Crystal, Symmetry, Case, Functional, Remark, Result
InAs (indium arsenide), -, "neutral Cu_{i} center, 32-site supercell, μ_In at the In-rich limit", PBE, doubtful, energy of formation 1.2 eV
Sb2STe2, -, 2D slab, PBE, doubtful, ionization energy 5.7 eV
Ge2SiN4, I-42d, "neutral Vac_{N} center, 28-site supercell, all Δμ = 0 relative to the elemental phases", PBEsol, -, energy of formation 3.4 eV
BiSbTe3, P2_1/m, -, RPBE+D3(BJ), -, computed direct band gap 0.178 eV
SrPtIn2, Cmcm, "(001) surface, 12.0 Å film", PBE, doubtful, density of states within about 0.2 eV of the Fermi energy 0.575 states/eV per atom
NiTeSe, P3m1, "(11-20) surface, 9.3 Å film", PBEsol, -, E_vac − EF 4.8 eV
W2MoGe2Si4, Cm, "Sb_{Ge} center (next to 1 Mo, 5 Si and 4 W), 1 out of 6", WC, doubtful: it includes the strain energy of another functional's geometry, energy of substitution 1.8 eV
Li2F, P-3m1, -, PBEsol, -, formation enthalpy -2.0 eV per atom
AgAlTe2, I-42d, -, PBE, doubtful, mean clamped-ion dielectric constant 8.854; zero-frequency electronic refractive index (directional average) 2.976
CrTaO4 (chromium tantalate), Cmmm, -, PET-OMat-S (machine-learned potential), -, lowest q = 0 optical phonon frequency ν_opt (minus sign if imaginary) 43.50 cm-1
La2ThIr3Cd3, Amm2, -, PET-OMat-S (machine-learned potential), -, formation enthalpy -0.6 eV per atom
Mn3CoPt2Ni2, C2/m, -, SevenNet-0 (machine-learned potential), doubtful: it relaxed to a cell whose proportions differ from the given one's by over 8%, arithmetic mean of the Voigt and Reuss shear moduli 55.82 GPa; Young's modulus (Voigt–Reuss–Hill average) 147.8 GPa; highest phonon frequency at q = 0 for the cell used in the calculation 268.4 cm-1; energy relative to the composition-weighted average of Co2PtNi and Mn2PtNi in their Cmmm forms 27.26 meV per atom